## pristine Mo(110), gain peak (mostly the antisymmetric deformation of CH3 bonded to three Mo) in the infrared difference spectrum (after less before, reacting groups only, field normal to the surface, 20 cm-1 line width) of the step InMe3 → InMe2* + Me*, 1.1 nm² per periodic cell
r2SCAN+rVV10 results
remark: such values missed their lab check in r2SCAN+rVV10; the product may have lower forms
harmonic wavenumber: 1282 cm-1

## chlorinated α-Al2O3(0001), with 5.1 terminal Cl and 5.1 bridging OH per nm², band of the bend of OH bonded to three Al (mixed with the antisymmetric Al-O stretch of OH bonded to three Al; the lower in wavenumber of 2 such; 7 modes per cell), 1.4 nm² per periodic cell
PBEsol results
remark: such values missed their lab check in r2SCAN+rVV10; less sure, as it couples to atoms that were held
harmonic wavenumber (intensity-weighted mean): 671 cm-1

## bare Ru(0001), gain peak (mostly the C-O stretch of CO bonded to Ru) in the infrared difference spectrum (after less before, reacting groups only, field normal to the surface, 20 cm-1 line width) of the step W(CO)5* → W(CO)4* + CO* (earlier: W(CO)6 dissociates at its bond to CO), 1.0 nm² cell
r2SCAN+rVV10 results
remark: such values missed their lab check in r2SCAN+rVV10; the product may have lower forms
harmonic wavenumber: 2020 cm-1

## amorphous InGaZnO4 with 6.9 OH per nm², band of the Ga-O stretch of OH bonded to Ga (the lower in wavenumber of 2 such; one mode per cell) at the reacting site before the step O-H* + O-AlCl2* → (O)2AlCl* + HCl (earlier: AlCl3 monomer binds at O-H and loses Cl as HCl), 1.2 nm² cell
rev-vdW-DF2 results
remark: such values missed their lab check in r2SCAN+rVV10; one small patch, and a learned potential made the glass; other bonds also changed, which the equation doesn't show
harmonic wavenumber: 595 cm-1

## zinc-blende InP, pair made of a Be-for-In substitution and antisite P on the In sublattice, charge -1, Cs symmetry, local vibrational mode: the 12th highest of 13 found about its light atoms, in a phonon gap
r²SCAN results
remark: its lab check passed, but had no case like this; further local modes may be missing; the cell may be too small
harmonic wavenumber: 202 cm-1

## clean, 2×1-reconstructed (001) face of germanium, band of the bend of SiH bonded to two Cl and Ge (the lower in wavenumber of 2 such; one mode per cell) at the reacting site after the step SiH2Cl2(g) → SiHCl2* + H* (at the two atoms of one dimer (bare Ge and bare Ge)), 2.6 nm² per periodic cell
PBEsol results
remark: the product may have lower forms
harmonic wavenumber: 696 cm-1

## α-cristobalite SiO2(101) surface with 4.9 single silanol groups per nm², band of the Si-O stretch of OH bonded to Si (one mode per cell) at the reacting site after the step O-H* + RuCp2 → O-Ru(C5H5)* + CpH, 1.6 nm² per periodic cell
rev-vdW-DF2 results
remark: such values missed their lab check in r2SCAN+rVV10; the product may have lower forms
harmonic wavenumber: 893 cm-1

## molybdenite (MoS2) (P6_3/mmc, hexagonal), pair made of a C-for-S substitution and a P-for-S substitution, 2H polytype, at the measured lattice, charge -1, C3v symmetry, local vibrational mode: the highest of 2, 2-fold degenerate
r²SCAN results
harmonic wavenumber: 706 cm-1
harmonic wavenumber (from the fewer displacements used to compare functionals): 709 cm-1
harmonic wavenumber (¹³C in place of ¹²C at the defect's C): 681 cm-1

## bare Ir(111), band of the antisymmetric C-H stretch of CH3 bonded to N (the 2nd highest in wavenumber of 3 such; 8 modes per cell) at the reacting site after the step Hf(NMe2)4 → Hf(NMe2)3* + NMe2*, 1.0 nm² cell
r2SCAN+rVV10 results
remark: such values missed their lab check in r2SCAN+rVV10; the product may have lower forms
harmonic wavenumber (intensity-weighted mean): 3009 cm-1
anharmonic wavenumber (Morse estimate): 2873 cm-1
harmonic wavenumber with D in place of H: 2229 cm-1

## β-Si3N4(0001) (OH: 6.0 nm⁻², NH: 6.0 nm⁻²), band of the bend of NH bonded to two Si (the higher in wavenumber of 2 such; one mode per cell) at the reacting site before the step O-H* + Hf(NMe2)4 → O-Hf(NMe2)3* + HNMe2, 1.5 nm² per periodic cell
r2SCAN+rVV10 results
remark: such values missed their lab check in r2SCAN+rVV10
harmonic wavenumber: 1194 cm-1
harmonic wavenumber with D in place of H: 1001 cm-1

## clean, 2×1-reconstructed (001) face of silicon, band of the bend of SiH bonded to three Si (2 modes per cell) at the reacting site after the step Ge2H6(g) → Ge2H5* + H* (at neighbouring atoms of two dimers in one row (bare Si and bare Ge)), 2.4 nm² per periodic cell
r2SCAN+rVV10 results
remark: the product may have lower forms
harmonic wavenumber (intensity-weighted mean): 629 cm-1
harmonic wavenumber with D in place of H: 461 cm-1

## hydroxylated monoclinic HfO2(-111), with 2.3 terminal OH and 2.3 bridging OH per nm², band of the symmetric C-F stretch of CF bonded to C and two F (mixed with the skeletal bend at C bonded to C and two O; C-C stretch of C bonded to C and two O; one mode per cell) at the reacting site after the step OH* + CF3COOH → O2CCF3* + H2O, 1.3 nm² cell
r2SCAN+rVV10 results
remark: such values missed their lab check in r2SCAN+rVV10; the product may have lower forms
harmonic wavenumber: 851 cm-1
harmonic wavenumber with D in place of H: 851 cm-1